When one Y atom on free-standing monolayer 1H-MoTe2 with O in place of one Te of the upper face (at its deepest site) is calculated with r2SCAN+rVV10 (remark: at its deepest site the atom has taken the place of one Mo, which it pushed off), the distance of closest approach between Y and Te atoms is 2.93 Å.